{"compound": "As₂Ga₃InP₂", "space_group": "Fmm2", "method": "GFN1-xTB (tight binding)", "bulk modulus B_0 [GPa]": 67}
{"compound": "CdHgMg₆O₁₂Zn₄", "space_group": "P1", "method": "SevenNet-l3i5+D3(BJ) (machine-learned potential)", "bulk modulus B_0 [GPa]": 117}
{"compound": "Sr-Ca-Hg compound Sr₂CaHg₃", "space_group": "P-3m1", "method": "MACE-MPA-0 (machine-learned potential)", "bulk modulus B_0 [GPa]": 28}
{"compound": "Al₅As₃PSb", "space_group": "Cm", "method": "PET-OMat-S (machine-learned potential)", "bulk modulus B_0 [GPa]": 65}